ordered Ba₀.₅Ca₀.₅HgAl [P3̄m1] was studied in SevenNet-l3i5 (machine-learned potential), where its lowest zone-centre optic mode frequency (negative when imaginary) equals 44.19 cm^-1.